First-principles data

formula, system, theory, remark, only stable charge state within the gap of amorphous InGaZnO4 [e]
an O vacancy with added F near the interface of amorphous SiO2 on amorphous InGaZnO4, 0.3 Å into the amorphous SiO2 from interface 1, r2SCAN, one site in one model; shallow levels aren't counted, 1